{"compound": "Ta₂IrNi₈", "space_group": "No. 12", "method": "HSE06 hybrid DFT", "calculated E_gap [eV]": 0.00}
{"compound": "Sc₄GeO₈(110)", "space_group": "No. 12", "system": "film thickness 8.9 Å", "method": "EV93", "calculated E_gap [eV]": 3.21}
{"compound": "Rb₂TlBr₃(100)", "space_group": "No. 71", "system": "film thickness 9.5 Å", "method": "DFT (PBEsol)", "calculated E_gap [eV]": 3.51}
{"compound": "Mg₄Ag₆InHg", "space_group": "No. 10", "method": "HSE06 hybrid DFT", "calculated E_gap [eV]": 0.00}